Computed values

## P-doped silica glass (PSG, atomic P/Si = 1/8, Si32P4O74 supercell), reaction P-O + HBr → P-Br + H-O of one molecule with one P-O bond, at one 1.58 Å bond picked for a low transition state and for a low product, with the attacked P bonded to 4 O, and the leaving O to 1 P and 1 Si at an angle of 143° to the bond, at the transition state
r2SCAN+rVV10 results
remark: the glass is a bond-switching model; other bonds change too; the highest of 2 saddles; a higher saddle may lie on the way
atoms-in-molecules (AIM) charge on the P undergoing attack: 3.37 e
Bader charge of the leaving oxygen: -1.53 e
q_Bader(Br of the molecule): -0.37 e
Bader charge on the transferred H atom: 0.68 e